Calculated properties

formula & space group & case & method & remark & result \\
\hline
hexagonal TaN (tantalum nitride) & P-62m & Y(Ta), lowest-energy inequivalent site & r2SCAN meta-GGA & not checked against measurements; may not be converged with the cell's size & heat of solution of yttrium (references: bulk Y and bulk Ta) -0.57 eV \\
SiO₂(101) (α-cristobalite, 4.9 single silanols/nm²) & - & reaction O-Si(SiCl3)Cl2* + H2 → O-SiH(SiCl3)Cl* + HCl (co-reactant's ligand exchange; following O-H* + Si2Cl6 → O-Si(SiCl3)Cl2* + HCl; the grafted Si is bonded to one O of the surface; SiCl3 = trichlorosilyl), 1.63 nm² supercell & r²SCAN+rVV10 & - & saddle-point distance R(H···Cl) of the bond formed in the reaction 1.85 Å; saddle-point distance R(Si···H) of the bond formed in the reaction 1.74 Å; H-H distance at the transition state (a bond that the reaction breaks) 0.85 Å; saddle-point distance R(Si···Cl) of the bond broken in the reaction 2.65 Å; lower limit for the imaginary reaction-coordinate frequency of the activated complex 446 1/cm \\
one Kr atom on free-standing monolayer h-BN with a 13-atom hole (the three rings about one B) whose 9 rim atoms each carry one H & - & at the vdW adsorption minimum & HSE06-D3(BJ) on r²SCAN+rVV10 geometries & - & calculated zone-center energy gap in a periodic sheet of 92 atoms 5.67 eV \\
XeF₂ on hydroxylated monoclinic HfO₂(001) with 7.6 bridging OH per nm² & - & coverage 0.95 × 10¹⁴ cm⁻², molecular state & r²SCAN+rVV10 & at best metastable, as a reacted form is lower in r2SCAN+rVV10 & sum of the net atomic Bader charges over the adsorbate -0.01 e; ΔE_vac on adsorption -0.26 eV \\
rutile tin dioxide & P4₂/mnm & In(Sn)–In(Sn), charge +1, spin 3/2, about C1 symmetry, nucleus: O with 1 Sn at 2.13 Å and 2 In at 2.22 to 2.29 Å, with the most spin & r²SCAN on HSE06 geometries & a lower, rearranged state exists; a state with opposed spins is lower; the ground state is unsure; in a test radical the isotropic part was over 25% off the all-electron value & ¹⁷O Fermi contact term -33.2 MHz; axial component of the ¹⁷O hyperfine tensor, (A∥ − A_iso)/2 -40.9 MHz \\
Ta2N & P-31m & K migration by the vacancy mechanism, on Ta's site, paired with a vacancy of Ta, rich limits set by the pure elements or spontaneous vacancies, ignoring other compounds & RPBE on r²SCAN geometries & the same calculation in r2SCAN missed its lab check; diffusion in real samples may be far faster & Ta-rich activation energy for diffusion via equilibrium vacancies 5.60 eV; N-rich activation energy for diffusion via equilibrium vacancies 4.42 eV \\
H loss from BH₂N(C(CH₃)(NCH₃))(CH₃)* to give BHN(C(CH₃)(NCH₃))(CH₃)* + H* on the Ni(111) facet & - & - & rev-vdW-DF2 & this method missed its lab check; a lower, chelated state may have been missed & activation energy from the adsorbed reactant 0.21 eV \\
thermal ALD of Ir on Ir(211) from Ir(CH2CHCH2)(CO)3, then O3 & - & doses: 10 Pa for 2 s then 100 Pa for 10 s, with 5 s purges & a mean-field microkinetic model on r²SCAN+rVV10//rev-vdW-DF2 (worse than guessing on published processes) & this model missed its lab check; every site acts as a step edge in the model; the precursor already loosens a ligand as it lands; the model has no sink for the precursor's carbon, so any that stays limits growth; no sign that the precursor is stable; crowding rests on a rough rule; saturation is unsure, as dense layers rebuild the surface; the window has gaps; near this end, the cycles swing, perhaps falsely, and their mean is taken & highest temperature of the ALD window, scanned from 50 to 400 °C 250 °C \\
adsorbate-free monoclinic ZrO₂(-111) surface & - & ordered monolayer of the thiol C11H22S (R-SH → RS* + H*, R = undec-10-enyl, H* on a surface anion) & rev-vdW-DF2 & this kind of calculation missed its lab check; at one density or more, protons moved, so the layer isn't quite the equation's product & preferred areal density based on per-molecule energy (2.25 versus 4.51) 2.25 molecules/nm² \\
V_O + S near the interface of o-Hf₀.₅Zr₀.₅O₂(100) on amorphous SiO₂ & - & in orthorhombic Hf₀.₅Zr₀.₅O₂, 0.3 Å from interface 1 & HISS & one site in one model; the same calculation in HSE06 missed its lab check & (+2/0) charge transition level above the VBM of orthorhombic Hf₀.₅Zr₀.₅O₂ 3.18 eV; (0/-1) charge transition level above the VBM of orthorhombic Hf₀.₅Zr₀.₅O₂ 6.01 eV \\
rearranged form of amorphous Al2O3 with F & - & one impact of a neutral 25 eV H atom, incident along the normal, aimed at a point 0.1 Å from the highest Al atom, on a line that passes 0.84 Å from F 1.3 Å above the top and 0.10 Å from Al at the top, slab at 0 K, at the moment of the greatest force on the projectile & r²SCAN+rVV10 on r²SCAN geometries & not checked against measurements; one trajectory, not a mean; a learned potential made the glass & potential energy U, with U = 0 for the slab at rest and the projectile infinitely far away 21.25 eV \\
cubic zinc telluride & - & Ge(Zn), overall spin moment 1 μB when the defect charge is +1, 0 μB when it is 0 & r2SCAN meta-GGA & such barriers missed their lab check, and real ones can be far lower & ΔEb for electron capture, q = +1 (classical, from potential energy curves along the configuration coordinate) 0.97 eV; Marcus barrier for electron capture in charge state +1 1.09 eV; classical activation energy for hole capture at charge 0, from the CC diagram 0.20 eV; hole capture barrier from Marcus theory (initial charge state 0) 0.14 eV \\
amorphous InGaZnO₄ surface model (OH coverage = 6.9 nm⁻²) & - & band of the bend of OH bonded to two Zn (mixed with the bend of OH bonded to Ga; the higher in wavenumber of 2 such; one mode per cell) at the reacting site after the step O-H* + AlMe3 → O-AlMe2* + CH4, cell area 1.2 nm² & rev-vdW-DF2 & such values missed their lab check in r2SCAN+rVV10; one small patch, and a learned potential made the glass; the product may have lower forms & harmonic frequency 865 1/cm \\
a-In-Zn-O (cation ratio In:Zn = 1:2) & - & Zn atom (bonded to 4 O; 2.56 Å from the defect) at an O vacancy holding one H (charge +1; as H on metal; the missing O was bonded to 1 In and 3 Zn; nearest metals Zn at 1.9 Å, Zn at 2.0 Å, In at 2.3 Å, Zn at 2.6 Å and Zn at 3.4 Å) & HSE06 on r²SCAN geometries & such values missed their lab check; a learned potential made the glass & zinc-67 quadrupolar coupling C_Q 53.6 MHz \\
amorphous mixed oxide of indium, gallium and zinc in the atomic proportions 3:1:1 & - & O atom (bonded to 4 In; 2.95 Å from the defect) at interstitial H (charge +1; as a hydroxyl; nearest metals Zn at 2.3 Å, Zn at 2.5 Å, In at 2.6 Å, In at 2.8 Å and In at 2.8 Å) & r2SCAN meta-GGA & such values missed their lab check; a learned potential made the glass; includes a lasting rearrangement of the glass & ¹⁷O quadrupolar coupling constant C_Q 1.89 MHz; EFG tensor asymmetry 0.21 \\
a-Ga-Zn-O (cation ratio Ga:Zn = 2:1) & - & Ga atom (neighbours O at 1.87, 1.88 and 1.93 Å; nearest metal Zn at 2.83 Å; 1.86 Å from the defect) with the most spin in its sphere at an O vacancy (charge +1; the missing O was bonded to 2 Ga and 1 Zn; nearest metals Ga at 1.9 Å, Zn at 2.2 Å, Ga at 2.7 Å, Ga at 3.1 Å and Ga at 3.3 Å) & HSE06 on r²SCAN geometries & a learned potential made the glass; this form is never the stable one in HSE06 & s-like net spin within the atom's PAW radius 0.154 electrons; l = 1 projected spin population in the atom's PAW augmentation sphere 0.110 electrons; l = 2 spin population in the atom's PAW augmentation sphere 0.006 electrons \\
the reaction Mo(C6H6)2* + O* → Mo(cyclo[CCHCHCHCHCH])(C6H6)* + OH* on Mo(321) & - & - & harmonic transition-state theory on rev-vdW-DF2 & this method missed its lab check on barriers; an adsorbate's ring lies on the surface, and has nearly left its metal; the barrier may be far too high, as the path may not begin at the reactant's lowest pose & log10 of the site-normalized forward rate constant in s⁻¹ at unit coverages, 200 °C -1.9; log10 of the site-normalized forward rate constant in s⁻¹ at unit coverages, 300 °C 0.6; log10 of the site-normalized forward rate constant in s⁻¹ at unit coverages, 400 °C 2.3; log10 of the reverse rate constant in s⁻¹ at 300 °C, per site at unit coverages 1.1 \\
H-terminated 4H-SiC(0001) with one H bonded to every topmost Si & - & recoil ejection of H from the surface, outermost H atom with 1 H-Si bond to the surface, 4.075 eV recoil along the outward surface normal, 0.98 nm² cell, 0 K, single trajectory & r²SCAN molecular dynamics & - & local moment μ_H (within atomic spheres, t = 2.04 fs) 0.00 Bohr magnetons; local moment μ_H (within atomic spheres, t = 4.68 fs) 0.00 Bohr magnetons; local moment μ_H (within atomic spheres, t = 8.7 fs) 0.31 Bohr magnetons; local moment μ_H (within atomic spheres, t = 13.47 fs) 0.35 Bohr magnetons \\
surface-fluorinated wurtzite ZnO(10-10), θ(F) = 11.9 nm⁻² & - & ligand transfer F* + SiFCl3 → Cl* + SiF2Cl2, which hands Cl to a top Zn atom (originally bonded to 4 F and 1 O), 1.34 nm² surface cell & transition-state theory on HSE06-D3(BJ)//r²SCAN+rVV10 & r2SCAN+rVV10 missed its lab check on barriers; the surface is metastable, as it has a lower form & log10 of the reaction rate per free site (s⁻¹) from the gas at 1 Torr and 150 °C 0.6; log10 of the reaction rate per free site (s⁻¹) from the gas at 1 Torr and 250 °C 0.6; log10 of the reaction rate per free site (s⁻¹) from the gas at 1 Torr and 350 °C 0.7; common logarithm of the elementary-step rate constant in s⁻¹ at 150 °C, referenced to the adsorbed state 6.2; common logarithm of the elementary-step rate constant in s⁻¹ at 250 °C, referenced to the adsorbed state 7.3; common logarithm of the elementary-step rate constant in s⁻¹ at 350 °C, referenced to the adsorbed state 8.0 \\
supported Nb_2 cluster on bare TaC(100) & - & best structure from the search, no reaction with the substrate & GGA-PBEsol & the same calculation in r2SCAN+rVV10 missed its lab check; the program warned about an electronic state & E_bind per atom, free-atom reference (positive = stable) 6.21 eV \\
Nb₂O₅ glass & - & one Kr atom, at one cell's bottleneck, in a ring of 6 Nb and 6 O atoms, centred 1.84 Å from the nearest atom of the undisturbed glass, closest contact Kr to O 2.70 Å & transition-state theory on r²SCAN+rVV10 & not checked against measurements; a learned potential made the glass; uncertain by an order of magnitude or more; a real film may be far more permeable & base-10 logarithm of the gas permeability of that cell in mol/(m·s·Pa) at 25 °C in the dilute limit -56.1; base-10 logarithm of the gas permeability of that cell in mol/(m·s·Pa) at 200 °C in the dilute limit -40.8; base-10 logarithm of the gas permeability of that cell in mol/(m·s·Pa) at 400 °C in the dilute limit -33.0 \\
(0001)-oriented β-Si₃N₄ with 6.0 NH₂ and 6.0 NH surface species per nm² & - & gain peak (mostly the N-H stretch of hydrogen-bonded NH bonded to two Si; the lower in wavenumber of 2 such) in the infrared difference spectrum (after less before, reacting groups only, field normal to the surface, 20 cm-1 line width) of the step N-H* + SiHCl3 → N-SiHCl2* + HCl, cell area 1.5 nm² & r²SCAN+rVV10 & not checked against measurements; the product may have lower forms & height-matched single-line IR intensity gained per simulation cell 73 km/mol \\
NbSi2 & P6222 & interstitial C, most stable site, C next to 4 Si, C taken from CH4 with release of H2 & r²SCAN+rVV10 on rescaled r²SCAN geometries & not checked against measurements & heat of solution without zero-point correction 4.00 eV; ΔE_sol (with r2SCAN ZPE correction) 3.42 eV \\
gaseous MgCpPh & - & name: (cyclopentadienyl)(phenyl)magnesium & ωB97M-V//ωB97X-D3(BJ) & not checked against measurements & first vertical ionization energy 8.54 eV; adiabatic ionization potential 7.79 eV; EA (adiabatic) 0.00 eV; VDE of the anion 0.58 eV \\